Computed values

GeSiO₄ in P2₁2₁2, -1.2% biaxial strain in the (100) plane | GGA-PBEsol | average volume per atom 8.3 A^3/atom
8H-silicon carbide, -1.5% uniaxial strain along [0001] | GGA-PBEsol | m_h* (harmonic average over directions) 0.512 mₑ | E_strain 4.289 meV atom⁻¹ | σ (uniaxial, tension positive) -8.176 GPa [lab value: unstrained SiC (4H, P63mc): hole mass = 1 m_e (300 K)]
W₂TiS₅Se, two-dimensional (2D) nanosheet | r²SCAN+rVV10 | computed E_g (direct) 0.408 eV
SiGe in P-6m2 | GW (G0W0 from PBEsol) | computed band gap 0.61 eV [lab value: Si0.5Ge0.5 (alloy, amorphous): optical gap = 1.43 eV (film, hydrogenated a-Si,Ge:H, about 50 at.% Ge, magnetron sputtered, Tauc plot)]
Pt₆GeSi₂ in P-6, +2% uniaxial strain along [0001] | r2SCAN meta-GGA | mean transverse strain ε_trans -0.708 %
HfVO₄ in P-42₁m, -1% biaxial strain in the (001) plane | GGA-PBE | DOS within ~0.4 eV of E_F 0.353 states/eV per atom | spin polarization P close to the Fermi level 97.76 % | maximum atom-resolved spin moment 1.017 Bohr magnetons
RuCu₃ in Fm-3m | GGA-PBE | magnetization M 0.35 μ_B/atom
MgZnSc₄O₈ in F-43m, +1.2% uniaxial strain along [001] | rev-vdW-DF2 | m_h* (harmonic average over directions) 1.070 mₑ
SnS₂ (tin disulfide) in Fd-3m, +1% uniaxial strain along [110] | WC | computed E_g (direct) 1.209 eV [lab value: unstrained SnS2 (CdI2 type (C6), P-3m1): smallest direct gap = 2.88 eV (direct transition, optical absorption)]
MoSe₂ (molybdenum diselenide), two-dimensional (2D) nanosheet | HSE06@PBE | VBM depth below vacuum 5.47 eV
In₂AlGaSb₂As₂ in Fmm2 | MACE-MPA-0 (machine-learned potential) | bulk elastic modulus 50 GPa
MoN in P63/mmc | RPBE | DOS within ~0.2 eV of E_F 0.377 states/eV per atom